Simulation summary

| crystal | symmetry | case | functional | remark | γ<sub>surf</sub> [J m⁻²] |
|---|---|---|---|---|---|
| Ge<sub>3</sub>P<sub>5</sub> | Cm | (101) surface plane | r2SCAN | may be polar | 0.22 |
| InMg<sub>4</sub>LiSi | P4/mmm | (100) surface plane | r2SCAN | - | 0.77 |
| MnZn<sub>2</sub>RbCsTe<sub>4</sub> | Ima2 | (211) surface plane | r²SCAN+rVV10 | - | 0.36 |
| TcTi<sub>3</sub>Zr<sub>5</sub> | R3 | (12-32) surface plane | r2SCAN | - | 1.79 |